compound; system; theory; remark; result
Al2O3(0001) (α phase, clean surface); "C atom (in C6H18N3Zr; bonded to 3 H and N; C-N 1.45 Å) of reacted ZrCp(NMe2)3 (split into C6H18N3Zr (on Al and O) and C5H5 (on Al)), adsorbate coverage of 0.73 per nm²"; PBEsol ΔSCF on r2SCAN+rVV10 geometries; "its lab check passed, but had no case like this; other products may be lower"; carbon 1s ionisation energy referred to the adsorbate-free surface's vacuum level after calibration against a single measured line 290.04 eV
bare (100) face of TiN; C atom (bonded to 2 H, N and C) of intact adsorbed BuNH2, adsorbate coverage of 0.86 per nm²; r2SCAN ΔSCF on r2SCAN+rVV10 geometries; "its lab check passed, but had no case like this; the hole is probably overscreened in this small cell"; Fermi-referenced C 1s XPS binding energy calibrated to a single measured peak 287.46 eV
pristine molybdenum (110) substrate; "C atom (bonded to 2 C and N, and to Mo of the surface; C-C 1.41 to 1.45 Å, C-N 1.43 Å, C-surface Mo 2.47 Å) of intact adsorbed benzotriazole, adsorbate coverage of 0.89 per nm²"; RPBE ΔSCF on r2SCAN+rVV10 geometries; its lab check passed, but had no case like this; Fermi-referenced C 1s XPS binding energy calibrated to a single measured peak 285.69 eV
hydroxylated m-HfO2(-111) slab with 2.3 singly coordinated and 2.3 bridge-bonded OH groups per nm² of surface; C atom (bonded to 3 H and C) of intact adsorbed EtI, adsorbate coverage of 0.76 per nm²; r2SCAN ΔSCF on r2SCAN+rVV10 geometries; its lab check passed, but had no case like this; carbon 1s ionisation energy referred to the adsorbate-free surface's vacuum level after calibration against a single measured line 290.17 eV
silicon (100) surface in the 2×1 reconstruction with one hydrogen atom bonded to each dimer atom; "C atom (in COS; bonded to O and S, and to Si of the surface) of reacted COS (inserted into a surface Si-Si bond), adsorbate coverage of 0.85 per nm²"; r2SCAN ΔSCF on r2SCAN+rVV10 geometries; "its lab check passed, but had no case like this; other products may be lower; less sure, as electrons probably drifted into a level that the hole pulls down"; carbon 1s ionisation energy referred to the adsorbate-free surface's vacuum level after calibration against a single measured line 291.18 eV
(101) surface of α-cristobalite SiO2 with a single-silanol density of 4.9 nm⁻²; "C atom (in C9H22N3, which has no bond to the surface; bonded to H, N and 2 C; one of 2 alike) of reacted N,N'-diisopropyl-N'',N''-dimethylguanidine (turned into C9H22N3 (with H from the slab, with no bond to the surface)), adsorbate coverage of 0.61 per nm²"; PBEsol ΔSCF on r2SCAN+rVV10 geometries; "its lab check passed, but had no case like this; other products may be lower"; carbon 1s ionisation energy referred to the adsorbate-free surface's vacuum level after calibration against a single measured line 292.16 eV
gaseous tris(acetylacetonato)rhodium (Rh(acac)3); "C atom (bonded to O and 2 C; one of 6 alike), free gas-phase molecule"; r2SCAN ΔSCF on r2SCAN+rVV10 geometries; its lab check passed, but lacked some of these elements; "C 1s CEBE (vs. vacuum, calibrated to one measured line) 291.69 eV; C 1s CLS relative to C coordinated to 4 H in an isolated CH4 molecule 0.85 eV; initial-state term of ΔEB(C 1s) relative to C attached to 4 H in CH4 gas 2.68 eV; core-hole screening part of the C 1s CLS relative to C coordinated to 4 H in an isolated CH4 molecule -1.83 eV"
gaseous tris(methylcyclopentadienyl)yttrium (Y(MeCp)3); "C atom (bonded to H, 2 C and Y; C-C 1.41 to 1.42 Å, C-Y 2.65 Å; one of 6 alike), free gas-phase molecule"; RPBE ΔSCF on r2SCAN+rVV10 geometries; its lab check passed, but lacked some of these elements; "C 1s CEBE (vs. vacuum, calibrated to one measured line) 289.33 eV; C 1s CLS relative to C coordinated to 4 H in an isolated CH4 molecule -1.51 eV"
non-crystalline Si3N4 functionalized with NH2 at 4.3 groups/nm² and NH at 4.3 groups/nm²; "C atom (in C4F5; bonded to 2 C and F; C-C 1.35 to 1.43 Å, C-F 1.36 Å) of reacted hexafluorobutadiene (split into C4F5 (on N) and F (on Si)), adsorbate coverage of 0.86 per nm²"; r2SCAN ΔSCF on r2SCAN+rVV10 geometries; "its lab check passed, but had no case like this; one small patch, and a learned potential made the glass; the surface is metastable, as it has a lower form; other products may be lower"; carbon 1s ionisation energy referred to the adsorbate-free surface's vacuum level after calibration against a single measured line 290.53 eV
clean CoSi2(111) surface with Si–Co–Si trilayer termination; C atom (bonded to H, N and C) of intact adsorbed pyrrole, adsorbate coverage of 0.91 per nm²; RPBE ΔSCF on r2SCAN+rVV10 geometries; its lab check passed, but had no case like this; Fermi-referenced C 1s XPS binding energy calibrated to a single measured peak 285.02 eV
gaseous carbonyl sulfide (COS); C atom (bonded to O and S), isolated molecule; PBEsol ΔSCF on r2SCAN+rVV10 geometries; -; "C 1s CEBE (vs. vacuum, calibrated to one measured line) 295.23 eV; C 1s CLS relative to C coordinated to 4 H in an isolated CH4 molecule 4.39 eV"
O-precovered Ru(0001) (0.25 ML, hcp sites, 2×2); C atom (bonded to H, O and C) of intact adsorbed MeCHO, adsorbate coverage of 0.99 per nm²; r2SCAN ΔSCF on r2SCAN+rVV10 geometries; -; Fermi-referenced C 1s XPS binding energy calibrated to a single measured peak 285.56 eV
pristine iridium (111) substrate; "C atom (bonded to O and W; one of 4 alike) of intact adsorbed W(CO)6, adsorbate coverage of 0.98 per nm²"; r2SCAN ΔSCF on r2SCAN+rVV10 geometries; "its lab check passed, but had no case like this; at best metastable, as a reacted form is lower"; Fermi-referenced C 1s XPS binding energy calibrated to a single measured peak 285.95 eV
gaseous (bis(trimethylsilyl)amido)diethylindium (InEt2(hmds)); "C atom (bonded to 3 H and C; one of 2 alike), free gas-phase molecule"; r2SCAN ΔSCF on r2SCAN+rVV10 geometries; its lab check passed, but lacked some of these elements; "C 1s CEBE (vs. vacuum, calibrated to one measured line) 290.22 eV; C 1s CLS relative to C coordinated to 4 H in an isolated CH4 molecule -0.62 eV; initial-state term of ΔEB(C 1s) relative to C attached to 4 H in CH4 gas 0.32 eV; core-hole screening part of the C 1s CLS relative to C coordinated to 4 H in an isolated CH4 molecule -0.94 eV"
bare (110) face of RuAl; C atom (bonded to 3 H and Pt, and to Ru of the surface) of intact adsorbed Pt(MeCp)Me3, adsorbate coverage of 1.00 per nm²; PBEsol ΔSCF on r2SCAN+rVV10 geometries; "its lab check passed, but had no case like this; partly dissociated, with a bond stretched by over 18%; at best metastable, as a reacted form is lower"; Fermi-referenced C 1s XPS binding energy calibrated to a single measured peak 283.93 eV
bare NiSi(010), in the setting Pnma, whose b is the shortest axis; "C atom (in C3H5O; bonded to 3 H and C) of reacted EtCOOH (split into C3H5O (on Ni and Si) and OH (on Si)), coverage 0.89 per nm²"; r2SCAN ΔSCF on r2SCAN+rVV10 geometries; "its lab check passed, but had no case like this; the thin slab distorts; the surface is metastable, as it has a lower form; other products may be lower"; Fermi-referenced C 1s XPS binding energy calibrated to a single measured peak 284.36 eV
(10-10)-oriented GaN whose outermost Ga atoms each carry one NH2 and whose outermost N atoms each carry one H; "C atom (in C3H9Si; bonded to 3 H and Si; one of 3 alike) of the adsorbed product of the step N-H* + SiMe3(NMe2) → N-SiMe3* + HNMe2, adsorbate coverage of 1.01 per nm²"; HSE06 ΔSCF on r2SCAN+rVV10 geometries; "its lab check passed, but had no case like this; the product may have lower forms"; carbon 1s ionisation energy referred to the adsorbate-free surface's vacuum level after calibration against a single measured line 288.33 eV
bare (10-10) face of AlN; "C atom (bonded to H and 2 C, and to Al of the surface; one of 2 alike) of intact adsorbed RuCp2, adsorbate coverage of 1.08 per nm²"; PBEsol ΔSCF on r2SCAN+rVV10 geometries; "its lab check passed, but had no case like this; partly dissociated, with a bond stretched by over 18%"; carbon 1s ionisation energy referred to the adsorbate-free surface's vacuum level after calibration against a single measured line 289.53 eV
pristine rhodium (111) substrate; "C atom (bonded to N and 2 C, and to Rh of the surface; one of 2 alike) of intact adsorbed benzotriazole, adsorbate coverage of 1.01 per nm²"; PBEsol ΔSCF on r2SCAN+rVV10 geometries; its lab check passed, but had no case like this; Fermi-referenced C 1s XPS binding energy calibrated to a single measured peak 285.46 eV
pristine copper (111) substrate; "C atom (bonded to 3 H and C; one of 2 alike) of intact adsorbed acetylacetone (enol), adsorbate coverage of 1.14 per nm²"; r2SCAN ΔSCF on r2SCAN+rVV10 geometries; its lab check passed, but had no case like this; Fermi-referenced C 1s XPS binding energy calibrated to a single measured peak 285.01 eV
gaseous butylphosphonic acid (BuPO3H2); C atom (bonded to 3 H and C), free gas-phase molecule; HSE06 ΔSCF on r2SCAN+rVV10 geometries; -; "C 1s CEBE (vs. vacuum, calibrated to one measured line) 290.64 eV; C 1s CLS relative to C coordinated to 4 H in an isolated CH4 molecule -0.20 eV"
clean amorphous InGaZnO4 surface; C atom (bonded to O, and to O and Ga of the surface) of intact adsorbed CO, adsorbate coverage of 0.86 per nm²; PBEsol ΔSCF on r2SCAN+rVV10 geometries; "its lab check passed, but had no case like this; one small patch, and a learned potential made the glass; a bond of the surface opens"; carbon 1s ionisation energy referred to the adsorbate-free surface's vacuum level after calibration against a single measured line 292.95 eV
gaseous benzaldehyde; C atom (bonded to H, O and C), free gas-phase molecule; RPBE ΔSCF on r2SCAN+rVV10 geometries; -; "C 1s CEBE (vs. vacuum, calibrated to one measured line) 292.79 eV; C 1s CLS relative to C coordinated to 4 H in an isolated CH4 molecule 1.95 eV"
clean, dimerized Si0.5Ge0.5(100) with p(2x2) dimer buckling; "C atom (in C4H12NSi; bonded to 3 H and N; one of 2 alike) of reacted SiMe2(NMe2)2 (split into C4H12NSi (on Ge and Si) and C2H6N (on Si)), adsorbate coverage of 0.82 per nm²"; PBEsol ΔSCF on r2SCAN+rVV10 geometries; "its lab check passed, but had no case like this; one random arrangement of the alloy; other products may be lower"; carbon 1s ionisation energy referred to the adsorbate-free surface's vacuum level after calibration against a single measured line 290.80 eV
bare C54-TiSi2(001); "C atom (bonded to 2 H, C and Zn, and to Ti of the surface; one of 2 alike) of intact adsorbed ZnEt2, coverage 0.64 per nm²"; r2SCAN ΔSCF on r2SCAN+rVV10 geometries; "its lab check passed, but had no case like this; the thin slab distorts; the surface is metastable, as it has a lower form"; Fermi-referenced C 1s XPS binding energy calibrated to a single measured peak 284.05 eV
gaseous trimethylaluminium (AlMe3); "C atom (bonded to 3 H and Al; one of 3 alike), free gas-phase molecule"; HSE06 ΔSCF on r2SCAN+rVV10 geometries; its lab check passed, but lacked some of these elements; "C 1s CEBE (vs. vacuum, calibrated to one measured line) 289.48 eV; C 1s CLS relative to C coordinated to 4 H in an isolated CH4 molecule -1.36 eV"
a-Ta2O5 with OH coverage of 4.7 nm⁻²; "C atom (in C6H18N3Ti; bonded to 3 H and N; one of 6 alike) of the adsorbed product of the step O-H* + Ti(NMe2)4 → O-Ti(NMe2)3* + HNMe2, adsorbate coverage of 0.79 per nm²"; HSE06 ΔSCF on r2SCAN+rVV10 geometries; "its lab check passed, but had no case like this; one small patch, and a learned potential made the glass; the surface is metastable, as it has a lower form; the product may have lower forms"; carbon 1s ionisation energy referred to the adsorbate-free surface's vacuum level after calibration against a single measured line 290.05 eV
gaseous (tert-butylimido)tris(ethylmethylamido)tantalum (Ta(NtBu)(NEtMe)3); "C atom (bonded to 3 H and C; C-C 1.52 Å; one of 3 alike), free gas-phase molecule"; RPBE ΔSCF on r2SCAN+rVV10 geometries; its lab check passed, but lacked some of these elements; "C 1s CEBE (vs. vacuum, calibrated to one measured line) 290.02 eV; C 1s CLS relative to C coordinated to 4 H in an isolated CH4 molecule -0.82 eV"
bare W(110); "C atom (bonded to 2 H, C and Ru; one of 2 alike) of intact adsorbed tricarbonyl(2,3-dimethylbutadiene)ruthenium, coverage 0.88 per nm²"; r2SCAN ΔSCF on r2SCAN+rVV10 geometries; "its lab check passed, but had no case like this; at best metastable, as a reacted form is lower"; Fermi-referenced C 1s XPS binding energy calibrated to a single measured peak 283.68 eV
hydroxylated (010) surface of β-Ga2O3 with OH densities of 5.8 nm⁻² (terminal) and 5.8 nm⁻² (bridging); "C atom (in C2H5S; bonded to 3 H and C) of the adsorbed product of the step OH* + EtSH → SEt* + H2O, adsorbate coverage of 0.73 per nm²"; HSE06 ΔSCF on r2SCAN+rVV10 geometries; "its lab check passed, but had no case like this; the product may have lower forms"; carbon 1s ionisation energy referred to the adsorbate-free surface's vacuum level after calibration against a single measured line 289.87 eV